When La2YAlC in P4/mmm is calculated with r²SCAN, the interband part of Im ε(ω) at a photon energy of 0.5 eV is 30, the interband part of Im ε(ω) at a photon energy of 0.75 eV is 25, the interband part of Im ε(ω) at a photon energy of 1 eV is 22, the interband part of Im ε(ω) at a photon energy of 1.25 eV is 22, the interband part of Im ε(ω) at a photon energy of 1.5 eV is 22 and the interband part of Im ε(ω) at a photon energy of 2 eV is 20.
When Pd6GeSb in P4/mmm is calculated with r²SCAN, the interband part of Im ε(ω) at a photon energy of 3 eV is 13 and the interband part of Im ε(ω) at a photon energy of 5 eV is 7.8.
We ran r²SCAN on Ca3Ru4Sn4 in I-43m and found that its interband part of Im ε(ω) at a photon energy of 3 eV is 11 and its interband part of Im ε(ω) at a photon energy of 5 eV is 6.2.
We ran r²SCAN on NbNi4Pt in F-43m and found that its interband part of Im ε(ω) at a photon energy of 0.5 eV is 71, its interband part of Im ε(ω) at a photon energy of 0.75 eV is 92, its interband part of Im ε(ω) at a photon energy of 1 eV is 74, its interband part of Im ε(ω) at a photon energy of 1.25 eV is 51, its interband part of Im ε(ω) at a photon energy of 1.5 eV is 45 and its interband part of Im ε(ω) at a photon energy of 2 eV is 32.